Q: What does RS-DDH give for MgCd3Se2Te2 in Amm2?
A: The calculated band gap is 1.80 eV.

Q: What does PET-OMAD-S (machine-learned potential) give for Sn2GeSi in P-4m2 (ε_biax = -0.5% in the (001) plane)?
A: The strain energy Es is 0.340 meV per atom and the average in-plane normal stress (+ tensile, − compressive) is -0.397 GPa.